Computed values

Calculations on AlGaO₃ [Cm, No. 8] with SevenNet-l3i5 (machine-learned potential) yield a ΔEf of -2.42 eV/atom.
Calculations on the (112̄0) surface plane of ordered Cd₀.₅Zn₀.₅O [P3m1, No. 156] (film thickness 8.4 Å) with PBEsol yield an electron affinity χ of 5.03 eV.
Calculations on the (001) surface of stishovite (SiO2) [P42/mnm] (6.7 Å film) with HSE06@PBE yield an electron affinity χ of 4.11 eV. When SiO2 (amorphous) is measured, the electron affinity is 0.9 eV (298 K).
With RPBE, we obtain for a neutral interstitial Li atom (Liᵢ) in BaPt₂S₃ [P4₁2₁2, No. 92] (24-atom supercell, referenced to the pure elements) (remark: doubtful: it includes the strain energy of another functional's geometry) an E_f of 0.17 eV.